Computed values

| compound | symmetry | case | experiment | functional | remark | result |
|---|---|---|---|---|---|---|
| thorium diboride (ThB2) | #191 | - | - | r2SCAN meta-GGA | - | ρph(300 K) along the best-conducting direction (r2SCAN) 12.66 μΩ cm; resistivity ratio of the least conductive to the most conductive direction at the r2SCAN level 1.16; phonon-limited resistivity at 77 K from the Ziman formula (r2SCAN) 1.42 μΩ cm; temperature coefficient of the phonon-limited resistivity at 300 K in r2SCAN 0.46 % per K; Drude transport lifetime τtr at T = 300 K 17.4 fs; unscreened plasma frequency ωp from the r²SCAN functional 4.49 eV |
| NaAsF4 | #5 | - | - | DFT (PBEsol) | - | formation energy from the elements -2.35 eV atom⁻¹ |
| Tl3IBr2 | Cmcm | - | - | HSE06 hybrid DFT | - | computed band-gap energy 2.31 eV |
| K2Te2 | P-62m | - | - | r²SCAN+rVV10 with independent particles and HSE06's gap, where absorption reaches 1 per μm | by direct transitions alone, 2.01 eV above the indirect gap | photon energy at which the absorption coefficient reaches 1 μm⁻¹ 2.97 eV |
| Li2Al | #63 | - | - | DFT (PBEsol) | - | λ⟨ω²⟩ 281 meV²; logarithmic average phonon frequency ω_log 23.3 meV |
| Nb5SeS | #107 | - | - | r2SCAN meta-GGA | - | V/N 18.4 Å3/atom |
| NaLaSe2 | #166 | - | - | HSE06 hybrid DFT | - | V/N 28.6 Å3/atom |
| La3Si3F2 | #38 | - | - | r²SCAN+rVV10 | - | V/N 20.7 Å3/atom |
| AlWO4 | #12 | - | - | r²SCAN+rVV10 | - | computed Kane parameter Ep for the transition across the lowest direct bandgap 0.00 eV |
| stibnite (antimony trisulfide) | - | - | electronic permittivity = 7.2 (in the basal plane, 320 K, infrared reflectance) | r2SCAN meta-GGA | - | ε_inf 9.95; min. optical phonon freq. (Γ point) 20 cm⁻¹; ω_max(Γ) with LO–TO splitting 350 cm⁻¹; mean polar phonon frequency 55 cm⁻¹ |
| PtHf2Se4S2 | #156 | temperature: 300 | - | r²SCAN+D4 | - | Γ_4ph/Γ_total of heat-carrying phonons at 300 K (r2SCAN, BTE) 8 %; mean free path above which phonons carry half of the heat at 300 K (Boltzmann transport, r²SCAN) 88.8 nm |
| Li3RaHg2 | #191 | - | - | r2SCAN meta-GGA | - | ωp,mid/ωp,max (principal values) 0.79 |